DFT results

rhombohedral ordered Mg0.4Cd0.2Zn0.4O in R3m, +1% uniaxial deformation along [11-20] by DFT (PBE) → lattice constant a 3.319 Å, unit cell dimension c 41.18 Å, ρ_calc 4.680 g/cm³, mean nearest-neighbour distance 2.009 Å, minimum first-shell distance around Cd 2.177 Å, largest Cd–ligand distance in the first coordination shell 2.235 Å
Sn2GeTe3 in P-3m1 by HSE06@PBE → calculated lowest direct bandgap 0.376 eV
tetragonal Sr2PbTiO6 in P4mm by GLLB-SC → me* 0.38 mₑ
rhombohedral TiWCP in R3m by PET-MAD-S 1.6 (machine-learned potential) → cell volume per atom 13 Å³ per atom
rhombohedral Nb3CP2 in R32 by BLYP → enthalpy of formation -0.5 eV/atom
ordered Cd0.5Mg0.5Cl2, 2D sheet, +3.2% in-plane biaxial strain by PBE+D3(BJ) → EA 3.9 eV
rhombohedral MgRuO3 in R-3 by DFT-LDA → total magnetic moment per atom 0.1 μ_B/atom
cubic WV2 in Fd-3m, keeping the TaV2 lattice by DFT (PBE) → electronic DOS in a window of about ±0.2 eV centered on the Fermi energy 0.574 states/eV per atom, shear modulus (VRH average) 83.36 GPa, Young's modulus (Voigt–Reuss–Hill average) 217.0 GPa, c11 300.3 GPa, c12 123.3 GPa, c44 80.12 GPa
cubic WS3 in Pm-3m by PET-MAD-S 1.6 (machine-learned potential) → B0 121 GPa
β-MoGe2 in I4/mmm by PW91 → calculated band gap Eg 0.0 eV [measured: MoGe2 (phase not stated): band gap = 0 eV (metallic, no gap)]
LuAlZrO5 in Amm2, at 6 GPa by MS2 → me* 0.64 mₑ
defect chalcopyrite ZnGa2Se4, -2% (001) biaxial strain by DFT (PBEsol) → hole effective mass (harmonic mean over directions) 0.250 mₑ, ΔE vs. the undeformed cell 4.141 meV/atom, half-trace of the in-plane stress tensor (compression negative) -1.368 GPa
Mg2Zn2S3Se in P3m1 by DFT-LDA (remark: doubtful: it includes the strain energy of another functional's geometry) → enthalpy of formation -1.1 eV/atom
trigonal Pb2CaI6 in P3m1, +0.75% (0001) biaxial strain by DFT-LDA → cell volume per atom 39 Å³ per atom
tetragonal SbTiO3 in P4mm by DFT-LDA (remark: not the ground state) → total magnetic moment per atom 0.0 μ_B/atom
tetragonal Cu2ZnHfSe4 in I-4, +1% uniaxial deformation along [001] by DFT (PBEsol) → lattice constant a 5.599 Å, unit cell dimension c 11.46 Å, ρ_calc 6.353 g/cm³, mean nearest-neighbour distance 2.422 Å, minimum first-shell distance around Se 2.400 Å, largest Se–ligand distance in the first coordination shell 2.525 Å